Simulation summary

1. MnCrNbO6 (space group P42nm): r2SCAN+U atomic volume 10.3 Å³ per atom
2. MgFe4B4 (space group P42/n): DFT-r2SCAN atomic volume 10.0 Å³ per atom
3. In3SeBr7 (space group P3m1): r2SCAN + spin-orbit coupling VB spin splitting 48 meV, valence-band spin-splitting coefficient α 0.51 eV Å, spin splitting ΔCB 0.00 meV, spin-splitting coefficient α for conduction electrons 0.08 eV Å
4. C22H22Cl2S2 (space group P-1): r2SCAN+rVV10 single-crystal elastic constant C45 1.4 GPa, single-crystal elastic constant C46 -1.2 GPa, single-crystal elastic constant C56 -3.0 GPa
5. K3HgF6 (space group P21/c): r2SCAN shifted to the HSE06 gap calculated energy difference ΔE (absorption onset minus band gap) 0.08 eV, direct optical absorption onset E_onset at 10 μm⁻¹ 3.81 eV, direct absorption coefficient at 589 nm 0.00 per μm, ideal solar cell efficiency for a 0.5 μm thick absorber with direct absorption only 10.3 %
6. bonattite (CuSO4·3H2O): r2SCAN+rVV10 saturation magnetic polarisation Js 0.090 T
7. C12H10BrNO (space group P-1): r2SCAN+rVV10 single-crystal elastic constant C11 12.3 GPa, single-crystal elastic constant C12 8.6 GPa, single-crystal elastic constant C13 9.7 GPa, single-crystal elastic constant C22 29.5 GPa, single-crystal elastic constant C23 11.1 GPa, single-crystal elastic constant C33 20.6 GPa
8. Ni6Pt5 (space group P1): DFT-r2SCAN formation energy per atom -0.09 eV/atom